[rev-vdW-DF2] Mo(CO)3 adsorbed on Mo/N-terminated β-Mo2N(001) (remark: some starts fell apart, so it may be short-lived): maximum Mo-C bond length within the adsorbate = 2.07 angstrom